Computed values

LiMg2GeO3N (space group Pmn21); DFT-HSE06; calculated electronic band gap 4.2 eV
MgSi4C4 (space group R-3m); HSEsol; calculated electronic band gap 2.3 eV